| Crystal | Case | Functional | Remark | Standard Gibbs energy difference (products − reactants) at 25 °C [kJ mol⁻¹] |
|---|---|---|---|---|
| aqueous conversion of [Mn(HO2)3(H2O)3]⁻ (octahedral, sextet, ligand bound by 2 O and 1 OH, protonated at O ×2 and coordinated O) to [Mn(HO2)3(H2O)2]⁻ (trigonal bipyramidal, sextet, ligand bound by 3 O, protonated at O ×3) | balanced by liquid water; ligand, in any protonation state: peroxide | ωB97M-V/SMD//B3LYP-D4 with 12 explicit outer waters and a learned potential's vibrations | not checked against measurements; unsure by about 10 kJ/mol | 4.0 |
| aqueous conversion of [Ru(C6H12NO4)(H2O)2]²⁺ (octahedral, doublet, ligand bound by 2 alcohol OH, 1 amine N and 1 carboxyl O, protonated at coordinated alcohol O ×2) to [Ru(C6H12NO4)(H2O)3]²⁺ (octahedral, doublet, ligand bound by 1 alcohol OH, 1 amine N and 1 carboxyl O, protonated at alcohol O and coordinated alcohol O) | balanced by liquid water; ligand, in any protonation state: bicinate | LC-ωPBE-D3(BJ)/SMD//B3LYP-D4 with no outer waters | not checked against measurements | 3.5 |
| aqueous conversion of [In(C6H5N3)(H2O)5]³⁺ (octahedral, singlet, ligand bound by 1 ring N, protonated at ring N) to [In(C6H5N3)(H2O)7]³⁺ (square antiprismatic, singlet, ligand bound by 1 ring N, protonated at ring N) | balanced by liquid water; ligand, in any protonation state: benzotriazole | LC-ωPBE-D3(BJ)/SMD//B3LYP-D4 with no outer waters | not checked against measurements | 48.5 |
| aqueous conversion of [MnCl2(H2O)4] (octahedral, sextet) to [MnCl2(H2O)2] (tetrahedral, sextet) | balanced by liquid water | r2SCAN-D4/SMD//B3LYP-D4 with no outer waters | not checked against measurements | 3.3 |
| aqueous conversion of [Ti(C7H4O3)(OH)2(H2O)2] (distorted octahedral, singlet, ligand bound by 1 carboxyl O and 1 phenolic O) to [Ti(C7H4O3)(OH)2(H2O)] (trigonal bipyramidal, singlet, ligand bound by 1 carboxyl O and 1 phenolic O) | balanced by liquid water; ligand, in any protonation state: salicylate | PBE0-D3(BJ)/SMD//B3LYP-D4 with no outer waters | not checked against measurements | -3.0 |
| aqueous conversion of [Bi(HO2)(OH)(H2O)3]⁺ (roughly square pyramidal, singlet, ligand bound by 1 O, protonated at O) to [Bi(HO2)(OH)(H2O)2]⁺ (seesaw, singlet, ligand bound by 1 O, protonated at O) | balanced by liquid water; ligand, in any protonation state: peroxide | PBE0-D3(BJ)/SMD//B3LYP-D4 with no outer waters | not checked against measurements | -8.0 |
| the aqueous conversion of [Cu(C2H8N2)(H2O)3]²⁺ (square pyramidal, doublet, ligand bound by 2 amine N) to [Cu(C2H8N2)(H2O)4]²⁺ (octahedral, doublet, ligand bound by 2 amine N) | balanced by liquid water; ligand, in any protonation state: ethylenediamine | ωB97M-V/SMD//B3LYP-D4 with no outer waters | not checked against measurements | 2.8 |
| aqueous conversion of [VO2Cl(H2O)3] (distorted octahedral, singlet) to [VOCl(OH)2] (tetrahedral, singlet) | balanced by liquid water | r2SCAN-D4/SMD//B3LYP-D4 with no outer waters | not checked against measurements | -25.8 |
| the aqueous conversion of [CoF5(H2O)]²⁻ (octahedral, singlet) to [CoF5(H2O)]²⁻ (octahedral, quintet) | - | LC-ωPBE-D3(BJ)/SMD//B3LYP-D4 with no outer waters | not checked against measurements; a species may have a lower form | -21.9 |
| aqueous conversion of [RuOF5]⁻ (octahedral, singlet) to [RuOF5]⁻ (octahedral, triplet) | - | ωB97M-V/SMD//B3LYP-D4 with no outer waters | not checked against measurements; a closed shell was kept, though an open one is lower | 9.8 |
| aqueous conversion of [Cu(CO3)(H2O)4] (distorted octahedral, doublet, ligand bound by 2 O) to [Cu(CO3)(H2O)3] (square pyramidal, doublet, ligand bound by 2 O) | balanced by liquid water; ligand, in any protonation state: carbonate | PBE0-D3(BJ)/SMD//B3LYP-D4 with no outer waters | not checked against measurements | -9.7 |
| aqueous conversion of [In(C4H5NO4)(H2O)3]⁺ (octahedral, singlet, ligand bound by 1 amine N and 2 carboxyl O) to [In(C4H6NO4)(OH)(H2O)4]⁺ (octahedral, singlet, ligand bound by 1 carboxyl O, protonated at amine N) | balanced by liquid water; ligand, in any protonation state: L-aspartate | LC-ωPBE-D3(BJ)/SMD//B3LYP-D4 with no outer waters | not checked against measurements | 19.4 |